cubic AlPd (space group P213), palladium-on-aluminum antisite defect (PdAl)
functional: r2SCAN + dilute-defect thermodynamics with r2SCAN vibrations
remark: not checked against measurements
log10 of the equilibrium defect concentration per lattice site at 400 °C in the stoichiometric crystal: -10.9
log₁₀ of the thermal-equilibrium defect concentration per lattice site at 400 °C for an 0.2 at.% Al excess: -19.1
log₁₀ of the thermal-equilibrium defect concentration per lattice site at 400 °C for an 0.2 at.% Pd excess: -2.7